Calculated properties

* YPdSn (space group Pnma): r2SCAN Pd–Sn nearest-neighbor distance 2.68 Å, Y–Pd nearest-neighbor distance 3.11 Å
* Ag₂CaSi₂ (space group P4/nmm): r2SCAN ρ × λ (worst axis) 16.9 ×10⁻¹⁶ Ω m²
* PtIrRh (space group P3m1): r2SCAN ρ × λ (worst axis) 5.65 ×10⁻¹⁶ Ω m²
* SnY₂N (space group P6₃/mmc): r2SCAN imaginary dielectric function ε2 (interband only) at 0.5 eV 36, imaginary dielectric function ε2 (interband only) at 0.75 eV 31, imaginary dielectric function ε2 (interband only) at 1 eV 27, imaginary dielectric function ε2 (interband only) at 1.25 eV 22, imaginary dielectric function ε2 (interband only) at 1.5 eV 18, imaginary dielectric function ε2 (interband only) at 2 eV 12